Calculated properties

compound  space group  functional  result
CsLiHgS2  I-4m2  GGA-PBEsol  hole mass (harmonic mean over directions) 0.507 m_e; shear modulus (Hill average) 16.45 GPa; Young's modulus (Hill average) 41.29 GPa; elastic constant C11 63.02 GPa; elastic constant C12 11.12 GPa
tetragonal As2CdRb2Sr  P-4m2  r2SCAN meta-GGA  hole mass (harmonic mean over directions) 0.964 m_e